First-principles data

At the r2SCAN level, Rb2RuF8 in C2/m shows an absolute value of the nuclear quadrupole coupling constant of ruthenium of 32.4 MHz and a highest Ru NQR frequency of 9.65 MHz.

At the r2SCAN+rVV10 level, C16H10Cl2N2O4 in P21/c, no. 14 shows an absolute value of the nuclear quadrupole coupling constant of chlorine of 67.6 MHz and a highest Cl NQR frequency of 33.8 MHz.

At the r2SCAN level, SrLaON in Pbcm, no. 57 shows an absolute value of the nuclear quadrupole coupling constant of lanthanum of 29.7 MHz, a highest La NQR frequency of 6.31 MHz, an O-site Vzz of 0.44 ×10²¹ V/m², an electric field gradient asymmetry η at the oxygen nucleus of 0.96, an absolute value of the nuclear quadrupole coupling constant of oxygen of 0.273 MHz and a highest O NQR frequency of 0.073 MHz.

According to r2SCAN, BiCuNiSe3 in P212121 has an absolute value of the nuclear quadrupole coupling constant of copper of 13.9 MHz, a highest Cu NQR frequency of 6.97 MHz, a Ni-site Vzz of -7.34 ×10²¹ V/m², an electric field gradient asymmetry η at the nickel nucleus of 0.31, an absolute value of the nuclear quadrupole coupling constant of nickel of 28.8 MHz and a highest Ni NQR frequency of 14.6 MHz.

At the r2SCAN level, LaScNi2As2 in P-3m1, no. 164 shows an absolute value of the nuclear quadrupole coupling constant of scandium of 0.891 MHz, a highest Sc NQR frequency of 0.191 MHz, a Ni-site Vzz of 4.86 ×10²¹ V/m², an electric field gradient asymmetry η at the nickel nucleus of 0.00, an absolute value of the nuclear quadrupole coupling constant of nickel of 19.0 MHz and a highest Ni NQR frequency of 9.51 MHz.

According to r2SCAN+rVV10, Ba2BiSb2 in P4/mbm has an absolute value of the nuclear quadrupole coupling constant of bismuth of 1129 MHz, a highest Bi NQR frequency of 188 MHz, a Sb-site Vzz of -39.8 ×10²¹ V/m², an electric field gradient asymmetry η at the antimony nucleus of 0.45, an absolute value of the nuclear quadrupole coupling constant of antimony of 522 MHz and a highest Sb NQR frequency of 151 MHz.

At the r2SCAN level, melilite-type Sr2MgGe2O7 shows an absolute value of the nuclear quadrupole coupling constant of magnesium of 3.83 MHz, a highest Mg NQR frequency of 1.15 MHz, a Ge-site Vzz of 9.51 ×10²¹ V/m², an electric field gradient asymmetry η at the germanium nucleus of 0.68, an absolute value of the nuclear quadrupole coupling constant of germanium of 45.1 MHz and a highest Ge NQR frequency of 7.23 MHz.

According to r2SCAN+U+rVV10, KAg2CrCl6 in R3, no. 146 has an absolute value of the nuclear quadrupole coupling constant of chromium of 0.254 MHz and a highest Cr NQR frequency of 0.127 MHz.